First-principles data

formula, space group, case, method, remark, electron effective mass m* [m_0]
C10H6Ga2F4N4, C2/m, -1.5% uniaxial strain along [001], HSE06+D3(BJ), doubtful, 3.47
monoclinic Al₃Ga₅P₆As₂, Cm, -, DFT (PBEsol), doubtful, 0.39
NaAgTlAlS4, I-4, on the lattice of CuAgTlAlS4, r2SCAN meta-GGA, -, 0.33
orthorhombic Pt₃Na₂O₄, Immm, -, LAK, doubtful, 1.89
tetragonal NiTl₂Cl₅, I4mm, -, DFT (PBEsol), doubtful, 1.33
UBi2O6, P-3m1, +1% biaxial strain in the (0001) plane, PBEsol+SOC, -, 7.53
orthorhombic C₆H₆N₂O₂, Pna2₁, -, r2SCAN+D3(BJ), -, 2.86
monoclinic NS₃F, Pc, -, PBEsol+D3(BJ), -, 1.29
triclinic C₆H₁₂N₂Te₄, P1̄, -, rMGGAC, -, 2.00
orthorhombic SnIn₂S₄, Cmcm, -, r2SCAN meta-GGA, -, 0.29
rhombohedral TlKC₂O₆, R3̄, -, DFT (PBEsol), doubtful, 1.01
chalcopyrite GaLiSe₂, -, -, r2SCAN meta-GGA, -, 0.28